| crystal | symmetry | system | functional | remark | result | expt. |
|---|---|---|---|---|---|---|
| ordered Sc0.5In0.5N | #59 | - | LDA | - | lattice constant a 3.215 angstrom; cell length b 4.523 angstrom; c 6.341 angstrom; density ρ 6.763 g/cm3; average nearest-neighbor distance 2.218 angstrom; smallest interatomic separation 2.181 angstrom | - |
| cadmium metagermanate | #167 | Si incorporated on the Ge sublattice, site fraction 1/8 | PBEsol | - | computed largest spacing between adjacent energy levels near the Fermi level 1.214 eV; computed energy gap between occupied and unoccupied states 1.214 eV | - |
| In2Sc3Y2N7 | #44 | Pb incorporated on the In sublattice (site 1 of 2), site fraction 1/4 | PBEsol | doubtful: it includes the strain energy of another functional's geometry | energy of substitution 2.03 eV | - |
| TaGeSi | Fdd2 | (010) surface, 8.7 Å film | LDA | - | density of electronic states g(E) within roughly 0.2 eV on either side of the Fermi level 0.815 states/eV per atom | - |
| GaYSc6N8 | #2 | - | LAK | doubtful: it includes the strain energy of another functional's geometry | excess enthalpy over a mechanical mixture of C2/m Sc3YN4 and C2/m Sc3GaN4 21.68 meV atom⁻¹ | - |
| cubic barium titanate | - | - | PBE | - | relative permittivity εr (electronic contribution, averaged over directions) 6.713; mean long-wavelength refractive index 2.591; optical anisotropy Δn (ne − no) 0.000 | refractive index 2.42 (cubic, mean index); BaTiO3 (P4mm): electronic permittivity 5.8 (square of refractive index); BaTiO3 (tetragonal, P4mm): size of the birefringence 0.072 (single crystal, at 546.1 nm) |
| Mo3W4(101) surface | #139 | 9.3 Å slab | LDA | - | workfunction 3.75 eV | - |
| Sb3GaSe4Te2 | #8 | atomically thin sheet, 1L | r²SCAN+D3(BJ) | - | computed band-gap energy 0.43 eV | - |